First-principles data

Crystal  Symmetry  Method  Lowest barrier to carrier injection from silicon with the HSE06 hybrid functional [eV]  Energy barrier for hole transfer from silicon at the most stable face with the HSE06 hybrid functional [eV]  HSE06 conduction-band discontinuity ΔEC at the lowest-energy face with respect to silicon [eV]
Bi2C2KNa2O13RbSi2 (001)  P-1, no. 2  band alignment (HSE06, as a correction to r2SCAN+rVV10)  -0.96  -0.96  4.85